Calculations on Hf4Ga2CN in P-3m1 with DFT (r2SCAN) yield an imaginary dielectric function ε2 (interband only) at 3 eV of 15 and an imaginary dielectric function ε2 (interband only) at 5 eV of 7.6.

Calculations on LiCdGaF6 in P-31c with r2SCAN shifted to the HSE06 gap yield an ordinary refractive index at 589 nm of 1.49 and a refractive index along the c axis at 589 nm of 1.48.